[DFT-HSE06] Si_C near the interface of SiO2 on polar 4H-SiC faces, structure model 3, distance 3.0 Å into the 4H-SiC layer from interface 2, 4H-SiC C-face (000-1) / SiO2, site with 4 bonds to Si (remark: one site in one model; this method missed its lab check): effective correlation energy U (negative for negative-U behavior), charge state +1 = 0.62 eV, effective correlation energy U (negative for negative-U behavior), charge state 0 = 2.88 eV
[TASK] an O vacancy near the interface of orthorhombic HfO2(100) on amorphous SiO2, 3.0 Å into the amorphous SiO2 from interface 1, at a site bonded to 2 Si (remark: one site in one model; the same calculation in HSE06 missed its lab check): effective correlation energy U (negative for negative-U behavior), charge state +1 = 0.08 eV
[HISS] interstitial hydrogen near the 4H-SiC(0001)/Al2O3 interface, 0.4 Å past interface 2 into amorphous Al2O3 on the 4H-SiC(000-1) C face, bonds to 1 C when charged +1, to 1 C when charged -1 (remark: one site in one model; includes a wider rearrangement of the stack; the H stays a proton, with its electrons on the stack's own atoms; the same calculation in HSE06 missed its lab check): effective correlation energy U (negative for negative-U behavior), charge state 0 = -3.92 eV
[DFT-HSE06] missing O atom near the interface of amorphous ZrO2 with amorphous SiO2, site with 1 Si and 2 Zr neighbors in amorphous SiO2, 0.3 Å away from interface 2 (remark: one site in one model; includes a wider rearrangement of the stack; this method missed its lab check): effective correlation energy U (negative for negative-U behavior), charge state +1 = -2.16 eV
[DFT-r2SCAN] vacancy on the Ga site near the interface of HfO2 and GaN (0001), 1.6 Å into GaN from interface 2, N-face GaN (000-1) / HfO2, 4-fold N coordination (remark: one site in one model; the defect moves or rebonds away from this site; includes a wider rearrangement of the stack; not converged with the cell's size; the same calculation in HSE06 missed its lab check): effective correlation energy U (negative for negative-U behavior), charge state +3 = -0.02 eV
[DFT-r2SCAN] a Si vacancy near the interface of Si3N4 on Si(001), 2.5 Å into the Si from interface 1, at a site bonded to 4 Si (remark: one site in one model; includes a wider rearrangement of the stack; the carrier is trapped on other atoms nearby; its rebonding leaves an atom further out short of a bond; not converged with the cell's size; the same calculation in HSE06 missed its lab check): effective correlation energy U (negative for negative-U behavior), charge state +1 = 0.80 eV, effective correlation energy U (negative for negative-U behavior), charge state 0 = 0.19 eV, effective correlation energy U (negative for negative-U behavior), charge state -1 = 0.40 eV
[DFT-HSE06] O_i near the SiO2/GaN interfaces (polar faces of GaN), 5.1 Å into the GaN from interface 2, the N face, (000-1), of GaN against SiO2, bonded to 4 Ga at charge +2, bonded to 3 Ga at charge -2 (remark: one site in one model; this method missed its lab check): effective correlation energy U (negative for negative-U behavior), charge state -1 = -1.29 eV
[DFT-HSE06] Zn_Hf defect near the interface between amorphous HfO2 and the amorphous InGa3Zn2O8 beneath it, 6-coordinated site (all O) in amorphous HfO2, 2.5 Å away from interface 2 (remark: one site in one model; includes a wider rearrangement of the stack; involves a charge at which the stack's own anions bond to each other; not converged with the cell's size; this method missed its lab check): effective correlation energy U (negative for negative-U behavior), charge state +1 = -0.91 eV, effective correlation energy U (negative for negative-U behavior), charge state 0 = 1.57 eV, effective correlation energy U (negative for negative-U behavior), charge state -1 = -1.23 eV